Calculated properties

With DFT (r2SCAN), we obtain for HfZr2Ni2Pd2Sb4 (Pm, monoclinic) an average QTAIM charge of Hf of 1.65 e, an average QTAIM charge of Zr of 1.50 e, an average QTAIM charge of Ni of -0.45 e, an average QTAIM charge of Pd of -0.70 e and an average QTAIM charge of Sb of -0.59 e.

Calculations on NaBaNpCl6 (P-31c, trigonal) with r2SCAN+rVV10 shifted to the HSE06 gap yield a direct absorption edge (α = 1 μm⁻¹) of 4.93 eV, a calculated absorption onset relative to the band gap of 1.09 eV, a direct absorption edge (α = 10 μm⁻¹) of 5.20 eV, a linear absorption coefficient (direct transitions, 589 nm) of 0.00 per μm and a photovoltaic efficiency limit of a 0.5 μm film from direct optical transitions of 0.0 %.

Calculations on Ti4InGeN2 (P-6m2) with DFT (r2SCAN) yield a shortest Ti–N bond length of 2.08 Å, a shortest Ti–Ge bond length of 2.69 Å and a shortest Ti–In bond length of 2.98 Å.

With DFT (r2SCAN), we obtain for ScNiAl4 (Cmcm, orthorhombic) an Im ε_inter at ħω = 0.5 eV of 59, an Im ε_inter at ħω = 0.75 eV of 37, an Im ε_inter at ħω = 1 eV of 36, an Im ε_inter at ħω = 1.25 eV of 34, an Im ε_inter at ħω = 1.5 eV of 34 and an Im ε_inter at ħω = 2 eV of 27.

With r2SCAN+U, we obtain for RaCoO2Cl (Cmcm, orthorhombic) (remark: Two compounds that might be among its lowest competing phases, Ra5Co5O13Cl (structure by analogy, space group P6_3/mmc, with 48 atoms in its primitive cell) and Ra2Co4O7Cl (structure by analogy, space group R-3m, with 28 atoms in its primitive cell), went uncalculated, so the energy above the hull may be too low) an E_above_hull of 12 meV atom⁻¹.

Calculations on Ca2RuIrSi2 (P-4m2, tetragonal) with DFT (r2SCAN) yield a PDOS(EF) of calcium 3d orbitals per eV per atom of Ca of 0.49, a PDOS(EF) of ruthenium 4d orbitals per eV per atom of Ru of 0.43, a PDOS(EF) of iridium 5d orbitals per eV per atom of Ir of 0.24 and a PDOS(EF) of silicon 3p orbitals per eV per atom of Si of 0.28.

With DFT (r2SCAN), we obtain for TiPtAl (P63/mmc, hexagonal) an E_form of -0.98 eV per atom.

With r2SCAN+rVV10, we obtain for AgCrP2S6 (P2/c, monoclinic) a B/G ratio of 1.96, a speed of sound (longitudinal) of 3.99 km s⁻¹, a transverse sound velocity of 2.20 km s⁻¹, a mean sound velocity vm of 2.45 km s⁻¹, a θ_Debye of 268 K and a glass limit of κ_lat of 0.63 W/m·K.

With DFT (r2SCAN), we obtain for Pd4SnGe3 (Pm) a resistivity–mean free path product along the worst axis of 22.1 ×10⁻¹⁶ Ω m².

With r2SCAN+rVV10, we obtain for C4N2S2BrCl (Pnma) a number of electrons in occupied 2p states per C atom of 2.4, a mean energy of the filled carbon 2p states measured from the valence band edge of -6.14 eV, a number of electrons in occupied 2p states per N atom of 3.5, a mean energy of the filled nitrogen 2p states measured from the valence band edge of -4.33 eV, a number of electrons in occupied 3p states per S atom of 3.6 and a mean energy of the filled sulfur 3p states measured from the valence band edge of -4.31 eV.

Calculations on Nb2V (I4/mmm) with DFT (r2SCAN) (remark: metallic, and in good metals electrons carry most of the heat) yield a B/G ratio of 4.69, a speed of sound (longitudinal) of 5.01 km s⁻¹, a transverse sound velocity of 2.04 km s⁻¹, a mean sound velocity vm of 2.31 km s⁻¹, a θ_Debye of 269 K and a glass limit of κ_lat of 0.77 W/m·K.

With r2SCAN+U, we obtain for TlV2(P2O7)2 (P-1, triclinic) a shortest P–O bond length of 1.49 Å, a shortest V–O bond length of 1.88 Å and a shortest Tl–O bond length of 2.64 Å.

With DFT (r2SCAN), we obtain for Tm3Cu4Si4 (Immm, orthorhombic) an unscreened free-electron (Drude) plasma energy of 3.24 eV, a smallest principal value of unscreened ħω_p of 2.50 eV, a lowest bulk plasmon energy of 16.37 eV, a solar absorptance of an opaque sample of 51 %, a fraction of daylight transmitted by a 10-nm-thick film of 25 % and a hyperbolic bandwidth of 0.00 eV.

Calculations on Rb5Pu3O12 (P-62m, hexagonal) with DFT (r2SCAN) yield a V/N of 18.8 Å^3/atom.

With DFT (r2SCAN), we obtain for YPd2Pt (P4/mmm, tetragonal) a second-order elastic constant C11 of 213 GPa, a second-order elastic constant C12 of 137 GPa, a second-order elastic constant C13 of 116 GPa, a second-order elastic constant C33 of 210 GPa, a second-order elastic constant C44 of 78.3 GPa and a second-order elastic constant C66 of 83.2 GPa.

Calculations on Ag9Au2Zn (P4/mmm, tetragonal) with DFT (r2SCAN) yield a V/N of 17.0 Å^3/atom.

With DFT (r2SCAN), we obtain for Fr2YAgF6 (Fm-3m, cubic) a shortest Y–F bond length of 2.17 Å, a shortest Ag–F bond length of 2.47 Å and a shortest Fr–F bond length of 3.29 Å.

With DFT (r2SCAN), we obtain for FeNiP (P4/nmm, tetragonal) an EFG tensor eigenvalue Vzz for Fe of -5.98 ×10²¹ V/m², a ηQ(Fe) of 0.00, an EFG tensor eigenvalue Vzz for Ni of 1.91 ×10²¹ V/m², a ηQ(Ni) of 0.00, a magnitude of the Ni quadrupole coupling constant of 7.46 MHz and a highest NQR transition frequency for Ni of 3.73 MHz.

With r2SCAN+U, we obtain for Rb2UBr4Cl2 (C2/m, monoclinic) a mean energy of the filled bromine 4p states measured from the valence band edge of -1.91 eV, a number of electrons in occupied 3p states per Cl atom of 5.4 and a mean energy of the filled chlorine 3p states measured from the valence band edge of -2.59 eV.

With r2SCAN+rVV10, we obtain for Ba2AuSb2 (C2/m, monoclinic) a solar absorptance of an opaque sample of 59 %, a fraction of daylight transmitted by a 10-nm-thick film of 30 %, a hyperbolic bandwidth of 0.00 eV and a mean interband ε″ (800–2500 nm) of 6.4.

With DFT (r2SCAN), we obtain for ordered LiTiNiGa0.5Al0.5 (P-4m2, tetragonal) a shortest Li–Ga bond length of 2.53 Å, a shortest Li–Ti bond length of 2.53 Å, a shortest Ni–Al bond length of 2.54 Å and a shortest Ti–Ni bond length of 2.54 Å.

Calculations on Zn2Al7 (P-31m, trigonal) with DFT (r2SCAN) (remark: metallic, and in good metals electrons carry most of the heat) yield a B/G ratio of 2.57, a speed of sound (longitudinal) of 6.08 km s⁻¹, a transverse sound velocity of 3.08 km s⁻¹, a mean sound velocity vm of 3.45 km s⁻¹, a θ_Debye of 410 K and a glass limit of κ_lat of 1.1 W/m·K.

With DFT (r2SCAN), we obtain for BaAg2In4 (Cmmm, orthorhombic) a real part of the dielectric function at 633 nm of -18 and an imaginary dielectric function ε2(633 nm) of 22.

Calculations on CaAl4Se7 (Pmn21, orthorhombic) with r2SCAN+rVV10 yield a ⟨V_Bader⟩(Ca) of 17.0 Å3, a ⟨V_Bader⟩(Al) of 6.2 Å3 and a ⟨V_Bader⟩(Se) of 39.2 Å3.

Calculations on Am2(CN2)Cl2 (C2/m, monoclinic) with DFT (r2SCAN) yield a valence band effective density of states Nv at 300 K of 1.1e+20 cm⁻³ and an energy separation to the next valence band of the same spin of 0.08 eV.

With DFT (r2SCAN), we obtain for Nb5V2Mo4 (C2/m, monoclinic) a plasma frequency ωp of 6.24 eV, a root mean square (RMS) electron velocity on the Fermi surface of 5.34 ×10⁵ m/s, an interconnect figure of merit ρλ of 7.28 ×10⁻¹⁶ Ω m², a min. plasma freq. of 5.52 eV, a max. plasma freq. of 7.22 eV and a resistivity scaling figure of merit ρλ for the best axis of 5.62 ×10⁻¹⁶ Ω m².

With DFT (r2SCAN), we obtain for Ag2Au3 (P-1, triclinic) a PDOS(EF) of silver 4d orbitals per eV per atom of Ag of 0.041 and a PDOS(EF) of gold 5d orbitals per eV per atom of Au of 0.074.

Calculations on Ca12MgZn5 (Immm, orthorhombic) with DFT (r2SCAN) yield a distance between nearest zinc atoms of 2.53 Å, a shortest Ca–Zn bond length of 3.07 Å and a shortest Ca–Mg bond length of 3.56 Å.

Calculations on CdBeTe2 (Cm, monoclinic) with r2SCAN+rVV10 yield a rigidity modulus of 23.5 GPa, a Young's modulus of 60.9 GPa, a Poisson's ratio ν of 0.30, a density of 5.61 g/cm3, a modulus of hydrostatic compression of 50.1 GPa and a universal anisotropy index A^U of 0.57.

With DFT (r2SCAN), we obtain for Hf5CN4 (R-3m) an Im ε_inter at ħω = 3 eV of 2.0 and an Im ε_inter at ħω = 5 eV of 5.1.

With r2SCAN+U, we obtain for MnSiF6 (R-3, rhombohedral) an average spin moment per Mn atom including induced moments of 5 μ_B.

Calculations on Sr3Mn2O6 (I4/mmm, tetragonal) with r2SCAN+U yield an average QTAIM charge of Sr of 1.58 e, an average QTAIM charge of Mn of 1.72 e and an average QTAIM charge of O of -1.36 e.